We ran LAK ΔSCF on r2SCAN geometries on an In atom (neighbours O at 2.03, 2.04, 2.08 and 2.12 Å; nearest metal In at 3.22 Å; 2.35 Å from the defect) at an O vacancy (charge +2; the missing O was bonded to 4 In; nearest metals In at 2.4 Å, Ga at 2.4 Å, In at 2.6 Å, In at 2.7 Å and In at 2.7 Å) in In-Ga-Zn oxide (amorphous, 3:1:1 metal atomic ratio) (remark: not checked against measurements; a learned potential made the glass; the structure isn't a minimum in HSE06; without the cell's charged background, about 0.2 eV higher per unit of positive charge) and found that its In 3d binding energy relative to the average for indium in the defect-free film is 0.76 eV.

When S-site Br in free-standing 1T-PtS2 single layer is calculated with HSE06 hybrid DFT (remark: a hybrid suits the metal reservoir poorly; not checked against measurements), the E_form of the neutral defect relative to elemental solid Br and α-S is 0.90 eV.

When tetragonal (P42/nmc) HfO2 with Gd on 12.5% of the cation sites, Ce on 6.25% of the cation sites and compensating vacancies on 3.12% of the O sites (stress-free, one quasi-random Hf26Gd4Ce2O62 cell) is calculated with DFT (PBEsol) (remark: not checked against measurements; the tetragonal cell is distorted, and is tetragonal only on average), the mean electronic dielectric constant is 5.26.

When an interstitial Cu atom in Si-rich hydrogenated amorphous silicon nitride (a-SiN:H) containing 13 at.% H (Fermi level at mid-gap) is calculated with PBEsol on r2SCAN geometries (remark: not checked against measurements; the glass is a bond-switching model), the stable charge state q is 1 e.

When the reaction CN* → C* + N* on Al/Sc-terminated Al3Sc(111) is calculated with rev-vdW-DF2, the carbon-nitrogen distance in the activated complex (bond being broken) is 1.79 Å, the transition-state imaginary-mode wavenumber with immobile slab atoms, sign dropped is 245 cm-1, the net atomic Bader charges summed over the adsorbate in the transition state is -3.88 e and the E_ZPE(TS) − E_ZPE(IS) is -0.05 eV.

When polar o-HfO2 with 6.25% of the cations replaced by Ti ((001) film at +2% biaxial strain, one quasi-random Hf30Ti2O64 cell) is calculated with r2SCAN+rVV10, the cell volume per cation is 33.83 Å3, the mean anion polar displacement (fluorite reference) is 0.248 Å and the average in-plane stress (positive = tensile, negative = compressive) is 7.7 GPa.

We ran ωB97M-V//ωB97X-D3(BJ) on gas-phase bond cleavage in LaHCl2⁻ yielding LaHCl + Cl⁻ (remark: not checked against measurements) and found that its dissociation energy at 0 K is 2.98 eV.

When a vacuum-separated ZrO2 (010) slab containing 6 cation planes and constructed from the antipolar orthorhombic structure (space group Pbca) (indexed on a 10.1 × 5.3 × 5.1 Å cell, in-plane lattice relaxed, with areas as cut, bare) is calculated with r2SCAN+rVV10 (remark: this method missed its lab check), the cation interlayer relaxation Δd_1,2 vs. bulk (counted from the surface inward, top and bottom averaged) is -4.7 %, the cation interlayer relaxation Δd_2,3 vs. bulk (counted from the surface inward, top and bottom averaged) is -0.3 % and the cation interlayer relaxation Δd_3,4 vs. bulk (counted from the surface inward, top and bottom averaged) is -0.4 %.

When the interstitial H-H pair in Al (Fm-3m) (108-site supercell, 3.61 Å apart, sharing 1 host neighbour, each H beside 4 Al) is calculated with RPBE on rescaled r2SCAN geometries (remark: not checked against measurements; takes r2SCAN's k-mesh correction, which is too large for this functional), the pair binding energy (positive when binding is favorable) is -0.017 eV.

We ran r2SCAN on r2SCAN+rVV10 geometries on a Si atom (in CH3Cl2Si; bonded to C and 2 Cl, and to Ni of the surface) of reacted SiMeCl3 (split into CH3Cl2Si (on Ni) and Cl (on Al and Ni)) on bare NiAl(110) (coverage 1.08 per nm²) (remark: other products may be lower) and found that its Si Bader charge (ground state) is 2.01 e, its Bader charge on Si in the core-hole state, including the charge of the hole is 1.12 e and its change in adsorbate Bader electron population from the ground state to the core-hole state (overestimates electron transfer) is 1.06.

We ran ωB97M-V/C-PCM//B3LYP-D4 on H3PO4 attack on a Sn(OH)3-OSn(OH)3 cluster representing SnO2 with Sn–O bond rupture in aqueous medium (3 further explicit waters, etchant at 1 mol/L, a path on which the metal first binds the new group) (remark: this method missed its lab check; the change with temperature is unreliable; rough, as its top isn't a saddle; the metal has fewer neighbors than in many solids, so may react far more easily than its film; the metal may hold too few waters; ωB97M-V's barriers on metals are below measured ones; forms with a further bridge, which can be much lower, were left out) and found that its log10 of the Eyring rate constant per bond (s⁻¹) at 80 °C and 1 M etchant is 3.5 and its log10 of the Eyring rate constant per bond (s⁻¹) at 160 °C and 1 M etchant is 5.1.

When F on S's site next to interstitial H in 2H-MoS2 (P63/mmc) (2H polytype, at the measured lattice, charge 0, atom: Mo with 1 H at 1.64 Å and 5 S at 2.38 to 2.39 Å, 1.6 Å from the defect) is calculated with r2SCAN meta-GGA, the net Bader charge on Mo in the ground state is 1.18 e and the Bader charge difference Δq of Mo (defective minus pristine crystal) is -0.08 e.

When the aqueous cleavage of the Si-O bond of SiF3-OSO2OH (a cluster model of SiO2 in sulfuric acid) by HF with H3O⁺ (3 further explicit waters, etchant at 1 mol/L, its parts already together, associative path) is calculated with ωB97M-V/SMD//B3LYP-D4 (remark: this method missed its lab check), the ΔE_el(separated reactants → reactant complex) is -80.2 kJ mol⁻¹, the electronic energy of the first transition state (Si–F bond formation with hydrogen transfer) with respect to the isolated reactants is -62.9 kJ mol⁻¹, the E_el(adduct intermediate) − E_el(separated reactants) is -106.7 kJ mol⁻¹, the electronic energy of the second saddle point (Si-O breaking) relative to the separated-reactant asymptote is -106.2 kJ mol⁻¹ and the electronic energy ΔE of the product complex referenced to the free reactants is -109.4 kJ mol⁻¹.

We ran TASK on r2SCAN+rVV10 geometries on t-BaTiO3(001) (space group P4mm) between Ir-terminated IrAl(001) electrodes in short circuit (17 cation planes thick, ending in TiO2, CsCl-type IrAl strained to fit the film, abrupt single-domain model) (remark: the same calculation in r2SCAN+rVV10 missed its lab check; the electrode is strained by up to 6.2%; carriers spilled into the film in r2SCAN+rVV10, so barriers and fields reflect a pinned band edge, not the interface; includes any change in the interface's bonding) and found that its change in electron Schottky barrier height on polarization reversal (P away from minus toward the electrode) is 0.62 eV.

When the reaction PH3(g) → PH2* + H* (dissociative adsorption) at the two atoms of one dimer (bare Si and bare Si) on clean 2×1-reconstructed Si(001) surface with one P atom at the nearest like surface site to which the reaction site is not bonded (2.36 nm² cell) is calculated with RPBE//r2SCAN+rVV10 (remark: r2SCAN+rVV10 missed its lab check on barriers), the E_TS − E(separated reactants) is -0.04 eV and the backward reaction barrier is 1.78 eV.

When Rh(C2H4)2* → Rh(C2H4)* + C2H4* over the Si-terminated (011) facet of RhSi (MnP-type structure, b < a < c) is calculated with r2SCAN+rVV10//rev-vdW-DF2 (remark: the same calculation in rev-vdW-DF2 missed its lab check), the activation energy from the adsorbed reactant is 0.96 eV.

When Al in place of one Si atom 2.7 Å below the Si-terminated IrSi(011) surface (axes b < a < c) is calculated with rev-vdW-DF2, the Al height above the topmost atoms of the clean surface is -2.57 Å, the Al displacement from the ideal lattice site is 0.14 Å, the closest aluminum–iridium contact distance is 2.45 Å, the closest aluminum–silicon contact distance is 2.78 Å, the q_Bader(Al) is 2.04 e and the maximum atomic displacement d_max in the host is 0.19 Å.

When acetylacetone (enol) adsorbed on bare Si0.5Ge0.5(100), with buckled dimers (p(2×2)) (coverage 0.82 per nm², intact) is calculated with RPBE-D3//r2SCAN+rVV10 (remark: the same calculation in r2SCAN+rVV10 missed its lab check; one random arrangement of the alloy), the adsorption energy (negative if bound) is -1.32 eV.

We ran transition-state theory with Eckart tunneling on ωB97M-V//ωB97X-D3(BJ) on the gas-phase reaction HfCp2Cl2 + C6H5OH → Hf(OC6H5)Cp2Cl + HCl (second reactant: a molecular model of a phenolic hydroxyl; surface modeled: an oxidised carbon mask, or a resist) (remark: not checked against measurements) and found that its common logarithm of the high-pressure limiting rate coefficient in cm³ molecule⁻¹ s⁻¹ at 100 °C is -19.2, its common logarithm of the high-pressure limiting rate coefficient in cm³ molecule⁻¹ s⁻¹ at 200 °C is -18.7, its common logarithm of the high-pressure limiting rate coefficient in cm³ molecule⁻¹ s⁻¹ at 300 °C is -18.4 and its common logarithm of the high-pressure limiting rate coefficient in cm³ molecule⁻¹ s⁻¹ at 400 °C is -18.1.

When fcc-Ir(100) with post-deposition-annealed C, 7.6 atoms/nm² placed at random (mean of 2 samples, 118 Å² surface cell) is calculated with r2SCAN meta-GGA (remark: not checked against measurements), the k∥-conserving fraction of electron reflection is 0.44 and the share of reflected electrons that change band is 0.34.

We ran HSE06 on r2SCAN geometries on arsenic-doped 4H-SiC (P6_3mc) containing 1.0×10²¹ cm⁻³ of substitutional As_Si (2.08% of that sublattice) (periodic array of neutral dopants, site beside 4 C (quasi-cubic), at the undoped r2SCAN lattice, site symmetry 3m, no spin-orbit coupling) (remark: not checked against measurements) and found that its theoretical forbidden energy gap of the dopant-free host is 3.136 eV.

When Ti–O bond cleavage in Ti(OH)3-OTi(OH)3 (a cluster model of TiO2) by HF2⁻ in aqueous solution (3 further explicit waters, etchant at 1 mol/L, a path on which the metal first binds the new group) is calculated with ωB97M-V/SMD//B3LYP-D4 (remark: this method missed its lab check; the metal has fewer neighbors than in many solids, so may react far more easily than its film; the metal may hold too few waters; ωB97M-V's barriers on metals are below measured ones; forms with a further bridge, which can be much lower, were left out), the Gibbs energy of activation at 25 °C taken as the largest increase from the reactants or any preceding minimum is 50.0 kJ mol⁻¹ and the log10 of the Eyring rate constant per bond (s⁻¹) at 25 °C and 1 M etchant is 4.0.

When an extra Ru atom in amorphous SiO2 with one OH group to six Si (charge -1, Fermi level at mid-gap, mean over cells' lowest sites) is calculated with r2SCAN meta-GGA (remark: not checked against measurements; the glass is a bond-switching model), the dissolution energy relative to bulk Ru is 5.57 eV and the solution energy relative to a free Ru atom is -0.70 eV.

When a coherent rutile TiO2/HfO2 multilayer with periodic (001) stacking (2 and 1 cation planes in turn, stress-free, space group P21/c, the ideal rutile cell's axes a ≤ b, single domain at 0 K and fixed strain) is calculated with DFT (PBEsol) (remark: the same calculation in r2SCAN+rVV10 missed its lab check; the rutile cell can't hold a distortion that may lower it; functionals give different space groups; undoped rutile TiO2 comes out much too soft), the average static dielectric constant is 94.6, the cross-plane static dielectric constant κ is 96.9, the total (electronic + ionic) dielectric constant along a is 104, the static permittivity ε_b is 82.9 and the static permittivity ε_c is 96.9.